Interstitial F in Hf in P63/mmc (most stable site, F next to 6 Hf) was studied in DFT-r2SCAN, where its vibrational energy ħω of F in the fixed host (lowest of three modes) equals 32 meV, its vibrational energy ħω of F in the fixed host (middle of three modes) equals 32 meV and its vibrational energy ħω of F in the fixed host (highest of three modes) equals 35 meV.